First-principles data

PW91 predicts that manganese monosulfide (P6₃/mmc, No. 194) (on the lattice of MnSe) has a calculated electronic band gap of 0.0 eV.
WC gives TiSiC2 (R3m) (-2% biaxial strain in the (0001) plane) (remark: doubtful) an electron effective mass m* of 0.78 mₑ.